Within r²SCAN, an O atom (bonded to 1 In, 2 Ga and 1 Zn; 3.49 Å from the defect) at an O vacancy holding one H (charge +1; as H on metal; the missing O was bonded to 1 Ga and 2 Zn; nearest metals Ga at 1.6 Å, Zn at 2.0 Å, Zn at 2.1 Å, Zn at 3.4 Å and Ga at 3.6 Å) in low-density non-crystalline InGaZnO4 (mass density 5.24 g/cm³) (remark: not checked against measurements; a learned potential made the glass; without the cell's charged background, about 0.2 eV higher per unit of positive charge; with the core hole its sign may differ) is found to have an initial-state O 1s binding-energy shift (relative to its element's mean in the defect-free film) of -0.11 eV and an initial-state O 1s binding-energy shift (relative to the same atom without the defect) of 0.04 eV.